DFT results

Task: estimate the MS2 result for RuMn3O8 (ruthenium manganese oxide) in Pm (+0.8% [100] uniaxial strain) (remark: not the ground state).
Answer: magnetic moment 0.7 μB per atom

Q: What does DFT-LDA give for GdAu in Pm-3m (at 4 GPa)?
A: The magnetic moment is 3.5 μB per atom.

Task: estimate the WC result for a freestanding sheet of CrSBr (chromium sulfur bromide) (-1.2% in-plane uniaxial strain perpendicular to the shortest lattice vector).
Answer: magnetic moment 1.0 μB per atom

Task: estimate the HSE03 result for Cr3CuN in P-4m2 (on the lattice of Cr3AgN).
Answer: magnetic moment 0.0 μB per atom

Q: What does GGA-PBE give for Ag2CoSnO4 (silver cobalt tin oxide) in C2/m (magnetic moments reversed on every other (001) plane)?
A: The magnetic moment is 0.0 μB per atom.

Task: estimate the GGA-PBEsol result for AgInFe2Te4 in I-42m (-1.5% biaxial strain in the (001) plane).
Answer: magnetic moment 0.0 μB per atom

Q: What does GGA-PBEsol give for MnFe2Pd3Ni6 in Pm (+0.75% uniaxial strain along [001])?
A: The magnetic moment is 1.2 μB per atom.

Q: What does GGA-PBE give for Sr2RuSnO6 in I4/m?
A: The magnetic moment is 0.2 μB per atom.

Task: estimate the DFT-LDA result for Zr2WVO8 in Cmmm (-1.5% biaxial strain in the (001) plane).
Answer: magnetic moment 0.2 μB per atom

Q: What does DFT-LDA give for TiVO4 (titanium vanadium oxide) in P21/c (uniaxial strain ∥ [100]: -2.4%, transverse dimensions constant)?
A: The magnetic moment is 0.2 μB per atom.

Task: estimate the revPBE result for MnNiH4 (manganese nickel hydride) in Cmmm.
Answer: magnetic moment 0.6 μB per atom

Q: What does HSE give for RuFe3N (ruthenium iron nitride) in C2?
A: The magnetic moment is 1.8 μB per atom.

Q: What does GGA-PBEsol give for KTiOSe in Pmm2 (+1.5% biaxial strain in the (100) plane)?
A: The magnetic moment is 0.2 μB per atom.

Q: What does WC give for a sheet of VNbS4 (+2% uniaxial strain along a shortest lattice vector)?
A: The magnetic moment is 0.2 μB per atom.

Q: What does GGA-PBE give for TmMn2B2C in I4/mmm?
A: The magnetic moment is 1.0 μB per atom.

Task: estimate the GGA-PBE result for MnZn2Te3 (manganese zinc telluride) in Cm (+0.8% [100] uniaxial strain).
Answer: magnetic moment 0.0 μB per atom